Relaxed structures from a DFT study of the gas-phase protolysis Ni(CH2CHCH2)Cp + CH3CH2OH → Ni(CH3CH2O)Cp + CH3CHCH2

They can include metastable forms and fragments. Learned potentials proposed many of the starting structures.

The products' complex (10 C, 16 H, 1 Ni and 1 O atoms, singlet), relaxed in ωB97X-D3(BJ):
28
pbc="F F F"
Ni 0.173 0.145 0.113
C -0.759 1.739 2.528
H -0.934 2.64 1.923
H -1.435 1.781 3.399
C -1.03 0.476 1.756
H -0.847 -0.468 2.278
C -1.78 0.42 0.594
H -2.166 1.34 0.142
H -2.217 -0.523 0.264
C 2.212 0.328 -0.484
H 2.96 -0.413 -0.205
C 1.366 0.258 -1.663
H 1.395 -0.532 -2.412
C 0.52 1.375 -1.663
H -0.252 1.608 -2.395
C 0.768 2.087 -0.442
H 0.25 2.993 -0.127
C 1.891 1.497 0.223
H 2.335 1.833 1.16
C -0.902 -2.532 -1.525
H -1.874 -2.692 -1.031
H -0.937 -1.553 -2.031
H -0.775 -3.312 -2.295
C 0.229 -2.573 -0.498
H 1.204 -2.482 -1.027
H 0.238 -3.576 -0.025
O 0.096 -1.633 0.527
H 0.271 1.766 2.914
